Computed values

With hybrid DFT (HSE06), we obtain for CsKFeCl4 (P21) a calculated direct gap Eg^dir of 3.65 eV. Calculations on orthorhombic Pt6 Sc5 Zr1 (Immm, orthorhombic) with DFT (r2SCAN) yield an average volume per atom of 17.9 Å^3/atom.